crystal & space group & system & functional & remark & result \\
\hline
cesium gold telluride CsAuTe & - & (001)-oriented film, thickness t ≈ 14 Å & DFT-HSE06 & - & calculated minimum vertical band gap 1.881 eV \\
scandium nickel phosphide ScNi8P2 & C2/m & - & r2SCAN+rVV10 & - & average DOS within approximately ±0.4 eV of the Fermi level 0.779 states/eV per atom \\
Nb-Pd compound NbPd2 & Immm & In_Nb center, site fraction 1/9 & OFR2 & - & average DOS within approximately ±0.4 eV of the Fermi level 0.668 states/eV per atom \\
calcium rhodium silicide CaRhSi & P4/nmm & (100) face, film thickness 8.2 Å & mBEEF & doubtful: it includes the strain energy of another functional's geometry & specific surface energy 1.18 J/m² \\
ordered LaIn0.2Al0.8 & P4/mmm & Zn_Al center (site 2 of 2), site fraction 1/16 & MACE-MPA-0 (machine-learned potential) & - & substitution energy 0.03 eV \\
B2 RhAl & Pm-3m & Pt substituting for Rh, 1 in 16 & DFT-HSE06 & - & substitution energy 0.82 eV \\
Zr2Sn6S11BrTe4 & Cm & - & HSE12 & - & average DOS within approximately ±0.4 eV of the Fermi level 0.177 states/eV per atom \\
strontium magnesium vanadium oxide SrMg2V2O8 & R3m & - & DD-r2SCANH & - & calculated energy band gap 5.55 eV \\
Nb-Ru-Pt compound NbRuPt2 & P4/mmm & - & DFT-r2SCAN & - & average DOS within approximately ±0.4 eV of the Fermi level 0.557 states/eV per atom \\
LaPt4Zn & Cmmm & Cu substituting for Zn, 1 in 6 & DFT-r2SCAN & - & average DOS within approximately ±0.4 eV of the Fermi level 0.415 states/eV per atom \\
Pb4GeTe5 (110) & I4 & film thickness 14.2 Å & DFT (LDA) & - & valence band maximum below the vacuum level 4.79 eV \\
ZnV2O6 & Amm2 & (110) surface, 3.7 Å film & MACE-MPA-0 (machine-learned potential) & - & specific surface energy 0.30 J/m² \\
cadmium gallium oxide CdGa4O7 & C2/c & neutral Vac_Ga center (site 2 of 2), 24-atom host supercell, chemical potentials taken from the elemental phases & DFT (LDA) & doubtful: it includes the strain energy of another functional's geometry & defect formation energy 10.56 eV \\
cesium rhodium nickel sulfide Cs2Rh2NiS4 & Fmmm & - & DFT (LDA) & - & calculated energy band gap 0.00 eV \\
hafnium copper germanide Hf2CuGe2 & C2/m & - & SevenNet-0 (machine-learned potential) & - & Hill-averaged shear modulus GH 29.57 GPa; aggregate Young's modulus Y (VRH) 82.47 GPa; Poisson's ratio (Hill) 0.394; isotropic aggregate VP 3.918 km/s; transverse wave speed cT in a polycrystalline solid 1.637 km/s; Debye temperature (elastic) 214.3 K \\
TiTaSn & I4/mmm & (001) surface, 14.6 Å film & TASK & - & calculated energy band gap 0.00 eV \\